- a-InGaZnO4 at a low density of 5.53 g/cm³, Zn atom (bonded to 4 O; 3.14 Å from the defect) at an O vacancy (charge 0; the missing O was bonded to 1 Ga and 2 Zn; nearest metals Ga at 1.4 Å, Zn at 1.8 Å, Ga at 2.9 Å, Zn at 3.1 Å and Ga at 3.8 Å): LAK on r²SCAN geometries (remark: such values missed their lab check; a learned potential made the glass) QCC C_Q for Zn-67 35.4 MHz
- boron–silver neutral-atom pair in isolation, lowest-lying state found, classical elastic scattering, repulsive part of the interaction, vs. relative kinetic energy: scalar-relativistic PBE0 (remark: not checked against measurements) transport cross section at 100 eV 2.35 Å², transport cross section at 300 eV 1.39 Å², transport cross section at 1000 eV 0.643 Å², transport cross section at 3000 eV 0.276 Å²
- amorphous SiO2 with 4.1 OH per nm², reaction O-H* + HfI4 → O-HfI3* + HI at a full inhibitor layer of butylphosphonic acid (bound by BuPO3H2 + OH* → PC4H10O3* + H2O; 3.4 per nm²), less one molecule per cell,, 1.45 nm² cell, gas at 10 Pa: transition-state theory on optB88-vdW//r²SCAN+rVV10 (remark: not checked against measurements; an unconfirmed saddle; one patch of a glass that a learned potential made; the separated products may be too high; the slab has a lower form; with estimated vibrations) lg(r_net / s⁻¹) per site, competing pathways excluded, T = 150 °C -4.4, lg(r_net / s⁻¹) per site, competing pathways excluded, T = 250 °C -1.0, lg(r_net / s⁻¹) per site, competing pathways excluded, T = 350 °C 1.2
- gas-phase ion-pair process e⁻ + Cr(PF3)2 → Cr(PF3)⁺ + PF3⁻ + e⁻: ωB97M-V//ωB97X-D3(BJ) (remark: not checked against measurements) 0 K thermochemical limit for the reaction 6.61 eV
- TiN(111) bearing a full monolayer of O on the next N sites, one third of them capped with H, vs. amorphous SiO2 at 4.1 OH/nm², initial uptake of dicarbonyl(cyclopentadienyl)(ethyl)ruthenium with no inhibitor, precursor partial pressure 10 Pa: transition-state theory on rev-vdW-DF2//r²SCAN+rVV10 (no better than guessing on published processes) (remark: this method missed its lab check on sticking probabilities; first steps on ideal surfaces, not a film's selectivity; one patch of a glass that a learned potential made; the slab has a lower form; this approach missed its lab check on selectivity; uptake on SiO2 is rough; uptake on oxidised TiN is rough) orders of magnitude in uptake-rate ratio, oxidized TiN over SiO2, at 150 °C -11.0, orders of magnitude in uptake-rate ratio, oxidized TiN over SiO2, at 250 °C -9.2, orders of magnitude in uptake-rate ratio, oxidized TiN over SiO2, at 350 °C -8.0
- wurtzite AlN(0001) capacitor with short-circuited Ir(110) electrodes, single-domain film of 8 cation layers, sharp interfaces, fcc Ir electrodes strained to the film lattice, layer 1 at the interface P points away from: r²SCAN+rVV10 (remark: not checked against measurements) out-of-plane polar displacement of cations relative to anions in cation layer 1 0.53 Å, out-of-plane polar displacement of cations relative to anions in cation layer 2 0.58 Å, out-of-plane polar displacement of cations relative to anions in cation layer 3 0.58 Å, out-of-plane polar displacement of cations relative to anions in cation layer 4 0.58 Å, out-of-plane polar displacement of cations relative to anions in cation layer 5 0.58 Å, out-of-plane polar displacement of cations relative to anions in cation layer 6 0.58 Å
- MgCl2(10-14), reaction Mg(CH3)* + Cl* → Mg vacancy + MgCl(CH3)(g) at a top Mg atom (originally bonded to 5 Cl), surface area of 1.56 nm² per cell: rev-vdW-DF2//r²SCAN+rVV10 (remark: not checked against measurements) E_des of the etch product 2.45 eV
- NMe3 adsorbed on bare Ru(0001), coverage 0.99 per nm², intact: r²SCAN+rVV10 in VASP (remark: this method missed its lab check) Ead (negative values indicate attraction to the surface) -1.55 eV
- bare molybdenum(110), reaction Al(iBu)3 → C12H26Al* + H* (by C-H scission; Al(iBu)3 = triisobutylaluminium), in-plane cell area 1.54 nm², pressure of the gas 10 Pa: transition-state theory on rev-vdW-DF2//r²SCAN+rVV10 (remark: this method missed its lab check on sticking probabilities; a lower path may exist; with estimated vibrations) Arrhenius activation energy referenced to the adsorbed state at 250 °C 0.41 eV, log10 k_fwd (k_fwd in s⁻¹, adsorbed reactant) at 250 °C 9.3, log10(k_−1/s⁻¹) for the reverse step at 250 °C 4.9, decadic logarithm of the reaction probability per incident molecule at 250 °C 0.0
- amorphous Ga2O3, O atom (bonded to 3 Ga at 1.80 to 2.04 Å), defect-free, quenched sample 3: HSE06 on r²SCAN geometries (remark: such values missed their lab check; a learned potential made the glass) ¹⁷O quadrupolar coupling constant C_Q 5.75 MHz
- amorphous Al2O3 with 7.2 OH per nm², surface O atom (bonded to 2 H and Al; 0.1 Å below the adsorbate-free surface's top heavy atom) beside reacted HCl (split into Cl (on Al) and H (on O)), coverage 0.90 per nm²: HSE06 ΔSCF on r²SCAN+rVV10 geometries (remark: its lab check passed, but had no case like this; one small patch, and a learned potential made the glass; the surface is metastable, as it has a lower form; other products may be lower) oxygen 1s ionisation energy referred to the adsorbate-free surface's vacuum level after calibration against a single measured line 540.71 eV, ΔEB(O 1s) relative to the substrate line 4.72 eV
- H interstitial in amorphous In-Ga-Zn-O (In:Ga:Zn = 1:2:1), 171-atom cell, configuration 8, Fermi energy at the conduction band edge, ½H2 reference: DD-PBE0 (remark: a learned potential made the glass; not checked against measurements; includes a lasting rearrangement of the glass) formation energy E_f at the most favorable site for OH with two neighboring trapped electrons at charge -1 -1.24 eV